crystal, space group, case, functional, result
cubic tin monotelluride, -, "ruthenium incorporated on the tin sublattice (RuSn), 1 in 16", DFT (LDA), theoretical occupied-unoccupied gap 0.000 eV
tetragonal Cu2MgGeTe4, I-42m, -, hybrid DFT (HSE06), theoretical occupied-unoccupied gap 0.976 eV
MgCd2SnO4, Amm2, "neutral Cd-on-Mg antisite, 32-atom cell", DSH, theoretical occupied-unoccupied gap 1.542 eV
monoclinic Ge3S2Se, P21/m, "phosphorus incorporated on the sulfur sublattice (PS) (site 1 of 2), 25% P", DFT (LDA), theoretical occupied-unoccupied gap 0.000 eV
monoclinic BaSiP2O8, C2/m, "molybdenum incorporated on the silicon sublattice (MoSi), 1 in 4", DD-r2SCANH, theoretical occupied-unoccupied gap 4.489 eV; total spin moment ms of the cell 2 Bohr magnetons; maximum local spin moment 1.738 Bohr magnetons
CdI2-type hafnium(IV) selenide, -, "gallium incorporated on the hafnium sublattice (GaHf), 11.1% Ga", rev-vdW-DF2, theoretical occupied-unoccupied gap 0.000 eV
monoclinic Al4Ga3InAs8, Cm, "selenium incorporated on the arsenic sublattice (SeAs) (site 5 of 8), 1 in 24", DFT (PBEsol), theoretical occupied-unoccupied gap 0.000 eV
chalcopyrite-type zinc tin antimonide, -, "phosphorus incorporated on the zinc sublattice (PZn), 1 in 8", hybrid DFT (HSE06), theoretical occupied-unoccupied gap 0.000 eV